When polar orthorhombic (Pca21) ZrO2 with In on 6.25% of the cation sites and compensating vacancies on 1.56% of the O sites ((111) film at +2% biaxial strain, one quasi-random Zr30In2O63 cell, uniform polarization reversal with the polar and spacer layers swapping roles) is calculated with r2SCAN+rVV10 (remark: not checked against measurements), the switching barrier is 24.9 meV per formula unit, the energy of the reversed state relative to the start, with the dopants left in place is 5.9 meV per formula unit, the spontaneous polarization (half the charge switched along c) is 44.0 μC/cm² and the spontaneous polarization (normal to the film) is 25.1 μC/cm². We ran r2SCAN+rVV10 on wurtzite AlN with Zn on 16.7% of the cation sites and Si on 16.7% of the cation sites ((0001) film at +3% biaxial strain, one quasi-random Al32Zn8Si8N48 cell, uniform polarization reversal through the layered hexagonal structure) (remark: not checked against measurements) and found that its switching barrier is 320.5 meV per formula unit, its energy of the reversed state relative to the start, with the dopants left in place is -0.2 meV per formula unit and its spontaneous polarization (half the charge switched along c) is 125.3 μC/cm². When polar orthorhombic ZrO₂ (space group 29) with cation-site Sc at 12.5% and compensating O vacancies on 3.12% of the O sublattice (film orientation (001), biaxial strain -2%, one Zr₂₈Sc₄O₆₂ SQS, switching path: uniform, via tetragonal) is calculated with HSE06 on r2SCAN+rVV10 geometries (remark: not checked against measurements; the polar phase is strongly distorted; the path passes a structure below both polar states), the switching barrier is 8.7 meV per formula unit. When polar orthorhombic (Pca21) Hf0.5Zr0.5O2 with Gd on 12.5% of the cation sites and compensating vacancies on 3.12% of the O sites ((111) film at 0% biaxial strain, one quasi-random Hf14Zr14Gd4O62 cell, lowest unconstrained path found for polarization reversal in 32 formula units) is calculated with LDA (remark: not checked against measurements), the switching barrier is 56.5 meV per formula unit. We ran r2SCAN+rVV10 on polar o-Hf₀.₅Zr₀.₅O₂ co-doped on the cation sublattice with Y (6.25%) and Ta (6.25%) ((001) film, -2% biaxial strain, one Hf₁₄Zr₁₄Y₂Ta₂O₆₄ SQS, lowest-barrier unconstrained switching path found, 32 f.u.) (remark: not checked against measurements; the path passes a structure below both polar states) and found that its switching barrier is 32.9 meV per formula unit. When polar orthorhombic ZrO₂ (space group 29) with cation-site Er at 6.25% and compensating O vacancies on 1.56% of the O sublattice (film orientation (001), biaxial strain 0%, one Zr₃₀Er₂O₆₃ SQS, switching path: uniform, via tetragonal) is calculated with HSE06 on r2SCAN+rVV10 geometries (remark: not checked against measurements), the switching barrier is 31.5 meV per formula unit. We ran r2SCAN+rVV10 on polar o-Hf₀.₅Zr₀.₅O₂ co-doped on the cation sublattice with Sc (3.12%) and P (3.12%) (unstressed, one Hf₁₅Zr₁₅ScPO₆₄ SQS, uniform polarization inversion, SA-type oxygen displacement across the cation planes, Pbcm structure on the path) (remark: not checked against measurements) and found that its switching barrier is 152.3 meV per formula unit, its energy of the reversed state relative to the start, with the dopants left in place is 2.7 meV per formula unit and its spontaneous polarization (half the charge switched along c) is 74.3 μC/cm². We ran GGA-PBEsol on calcium- and silicon-codoped wurtzite Al₀.₆₇Sc₀.₃₃N, with 2.08% and 2.08% of cation sites occupied, respectively (zero pressure, single Al₃₀Sc₁₆SiCaN₄₈ SQS realization, uniform (no nucleation or domain walls) switching through the layered hexagonal structure) (remark: not checked against measurements) and found that its switching barrier is 63.9 meV per formula unit, its energy of the reversed state relative to the start, with the dopants left in place is 9.5 meV per formula unit and its spontaneous polarization (half the charge switched along c) is 108.6 μC/cm². When polar orthorhombic Hf₀.₅Zr₀.₅O₂ (space group 29) with cation-site Lu at 6.25% and compensating O vacancies on 1.56% of the O sublattice ((001) film, 0% biaxial strain, one Hf₁₅Zr₁₅Lu₂O₆₃ SQS, lowest-barrier unconstrained switching path found, 32 f.u.) is calculated with HSE06 on r2SCAN+rVV10 geometries (remark: not checked against measurements; the path passes a structure below both polar states), the switching barrier is 34.7 meV per formula unit. When polar orthorhombic (Pca21) Hf0.5Zr0.5O2 with Sc on 12.5% of the cation sites and compensating vacancies on 3.12% of the O sites ((111) film at 0% biaxial strain, one quasi-random Hf14Zr14Sc4O62 cell, uniform polarization reversal with oxygen crossing the cation planes, through Pbcm) is calculated with GGA-PBEsol (remark: not checked against measurements), the switching barrier is 174.9 meV per formula unit, the energy of the reversed state relative to the start, with the dopants left in place is 14.4 meV per formula unit and the spontaneous polarization (half the charge switched along c) is 72.6 μC/cm². We ran r²SCAN on wurtzite Zn₀.₆₇Mg₀.₃₃O with 16.7% Sr on the cation sublattice (0 GPa, one Zn₂₄Mg₁₆Sr₈O₄₈ quasirandom supercell, lowest of the unconstrained ferroelectric switching paths found, 48 formula units) (remark: not checked against measurements) and found that its switching barrier is 28.8 meV per formula unit. When wurtzite GaN with Ca on 16.7% of the cation sites and Ti on 16.7% of the cation sites ((0001) film at 0% biaxial strain, one quasi-random Ga32Ca8Ti8N48 cell, uniform polarization reversal through the layered hexagonal structure) is calculated with HSE06 on r2SCAN+rVV10 geometries (remark: not checked against measurements), the switching barrier is 394.0 meV per formula unit.